Simulation summary

At the DFT (r2SCAN) level, the (101) surface of Co7Al3 (space group C2/m) shows a WF of 4.82 eV.
According to DFT (r2SCAN), a (041) slab of LaPt<sub>4</sub>Hg (space group No. 65) has a WF of 4.19 eV.
According to DFT (r2SCAN), a (111) slab of TaAu<sub>12</sub> (space group No. 204) has a WF of 5.08 eV.
According to DFT (r2SCAN), a (001) slab of Ti<sub>8</sub>GeSi<sub>7</sub> (space group No. 2) has a WF of 3.96 eV.
At the DFT (r2SCAN) level, the (213) surface of V2Ru (space group I4/mmm) shows a WF of 4.16 eV.
According to DFT (r2SCAN), a (061) slab of HfAsN (space group No. 63) has a WF of 5.07 eV.
At the DFT (r2SCAN) level, a (104) slab of Mn<sub>3</sub>FeCo<sub>4</sub> (space group No. 123) shows a WF of 4.43 eV.
According to DFT (r2SCAN), a (210) slab of Ca<sub>5</sub>AlSiSb (space group No. 46) has a WF of 3.09 eV.
At the r²SCAN+rVV10 level, the (110) surface of In5Te6 (space group C2/m) shows a WF of 4.58 eV.
At the DFT (r2SCAN) level, a (11-24) slab of ScBC (space group No. 194) shows a WF of 3.15 eV.
According to DFT (r2SCAN), a (111) slab of Zr<sub>2</sub>Ni<sub>2</sub>Sn (space group No. 127) (without spin polarization) has a WF of 3.87 eV.
According to DFT (r2SCAN), a (111) slab of CoRuGa<sub>2</sub> (space group No. 225) has a WF of 4.61 eV.
According to DFT (r2SCAN), a (101) slab of FePt (space group No. 141) has a WF of 4.10 eV.
According to DFT (r2SCAN), a (011) slab of Co<sub>2</sub>SiP (space group No. 11) (without spin polarization) has a WF of 5.02 eV.
At the DFT (r2SCAN) level, a (010) slab of Mn<sub>3</sub>N (space group No. 63) shows a WF of 3.79 eV.
At the DFT (r2SCAN) level, a (110) slab of Lu<sub>2</sub>InSi<sub>2</sub> (space group No. 55) shows a WF of 3.70 eV.